Calculated properties

We ran r²SCAN on HfNb2C3 (space group P4/nmm) and found that its volume is 11.6 Å³/atom.